Computed values

## ordered ZnS0.75Te0.25 (Cm), under biaxial strain of -2% in the (001) plane
GGA-PBEsol results
electron effective mass: 0.16 m_e

## Be2ZnBr6 (C222)
GGA-PBEsol results
electron effective mass: 0.41 m_e

## Pb2MgSSe2 (P-3m1)
GGA-PBE results
remark: doubtful
electron effective mass: 0.26 m_e

## PbZrBa2O6 (I4/m)
MS2 results
electron effective mass: 0.37 m_e

## Al3PAs2 (Cmc21), -1.5% uniaxial strain parallel to [010]
PBEsol+D3 results
electron effective mass: 0.31 m_e

## 2H-WSe2, -1% uniaxial strain parallel to [1-100]
GFN1-xTB (tight binding) results
remark: doubtful
electron effective mass: 0.55 m_e

## TiHfMg4S8 (P2221)
MS2 results
electron effective mass: 1.20 m_e

## KScTi2O6 (Amm2), on the lattice of KScZr2O6
LAK results
electron effective mass: 2.67 m_e

## Ga2AlN3 (P63mc), -3% biaxial strain in the (10-10) plane, other dimensions held
GGA-PBEsol results
electron effective mass: 0.24 m_e

## SnZnO2 (I4mm)
LDA+U results
electron effective mass: 0.25 m_e

## LaSnAlTiO6 (F-43m), -1.2% uniaxial strain along [001]
GGA-PBE results
electron effective mass: 1.13 m_e

## Zn3MgS2Se2 (P3m1), +3% strain along [1-100], no Poisson relaxation
optB88-vdW results
electron effective mass: 0.15 m_e

## ordered Ga0.5Al0.5P (P3m1), +1.5% strain along [11-20], no Poisson relaxation
MS2 results
electron effective mass: 0.40 m_e

## ordered Mg0.5Zn0.5O (P4/mmm), +2% strain along [100], no Poisson relaxation
GGA-PBE results
electron effective mass: 0.25 m_e

## TiZr2HfS8 (P-4m2)
GGA-PBEsol results
electron effective mass: 0.15 m_e

## Sr2MnSnO6 (I4/m)
GGA-PBE results
electron effective mass: 0.84 m_e